Computed values

Compound, Space group, Case, Functional, Remark, Result
ZrHf2S4Se2, -, 2D form, N12-SX, -, ionization energy 6.66 eV
Mg25Mn2Se27, R3m, far pair, HISS, -, calculated widest gap near the Fermi level 3.778 eV; calculated gap between filled and empty levels 3.778 eV; net spin moment of the cell 10 μB; largest spin moment on one atom 4.598 μB
ScNiAlO4, Imma, "neutral Al vacancy, 28-atom cell, from the pure elements", PBEsol, not the ground state, formation energy 8.09 eV
Ti4As3, I-43d, "neutral As interstitial, 28-atom cell, As-rich", PBEsol, -, formation energy 4.74 eV
AlScGe, -, "(100)-oriented film, thickness ≈ 8 Å, indices referred to the ordered cell", WC, -, density of states within about 0.2 eV of the Fermi level 0.514 states/eV per atom
Au2Cs3I, "P4/mmm, tetragonal", "neutral Au vacancy, cell size N_atoms = 24", DD-RSH-CAM, doubtful, net spin moment of the cell 0.250 μB; largest spin moment on one atom 0.003 μB
PtNi3Nb4, "Fmm2, orthorhombic", -, PBEsol, -, calculated band gap 0.00 eV
TlMgKSiTe4, "I222, orthorhombic", "P replacing Te, 1 of 16 replaced", PBEsol, -, net spin moment of the cell 0.992 μB; largest spin moment on one atom 0.247 μB
InAgMg2Ba, "I4mm, tetragonal", -, PET-OMat-S (machine-learned potential), -, elastic constant C11 32.18 GPa; elastic constant C12 33.19 GPa; elastic constant C13 30.48 GPa; elastic constant C33 37.63 GPa; elastic constant C44 16.61 GPa
Cs3F2Cl, "P-3m1, trigonal", "(10-10) surface, 15.2 Å thin film", HISS, -, calculated smallest direct gap 5.942 eV
Mn2CuGeO6, "R3, rhombohedral", -, PBEsol, -, density of states within about 0.4 eV of the Fermi level 0.430 states/eV per atom; spin polarisation near the Fermi level 62.30 %; largest spin moment on one atom 3.144 μB
Zn2CdMg2S5, "I-4m2, tetragonal", "(100) surface, 5.9 Å thin film", r²SCAN, -, mean distance to the nearest neighbour 2.359 Å; distance between the film's outermost nuclei 4.357 Å; shortest distance between two atoms 2.277 Å
Au2TlKTe2, "P-3m1, trigonal", "(11-20) surface, 7.0 Å thin film", HSE06, -, electron affinity 3.22 eV
Ga3In3SeTe5, "Cm, monoclinic", -, HISS, -, calculated smallest direct gap 1.729 eV; hole mass (harmonic mean over directions) 0.434 m_e
InCdSbSe, "R3m, rhombohedral", "(11-20) surface, 6.7 Å thin film", PET-OMat-S (machine-learned potential), -, surface energy 0.28 J/m2
Al7La6, "R-3m, rhombohedral", "(10-11) surface, 9.9 Å thin film", r²SCAN, -, mean distance to the nearest neighbour 3.008 Å; distance between the film's outermost nuclei 9.338 Å; shortest distance between two atoms 2.790 Å